Co(SO4)2 [P1]
functional: r²SCAN+U
other spins edge below the valence band top: 0.05 eV
other spins edge above the conduction band bottom: 0.82 eV

NSe2 [P1]
functional: r²SCAN+rVV10
shear modulus: 3.1 GPa
Young's modulus: 7.9 GPa
Poisson ratio: 0.28
density: 3.40 g/cm³
hydrostatic bulk modulus: 5.0 GPa
universal anisotropy index: 8.7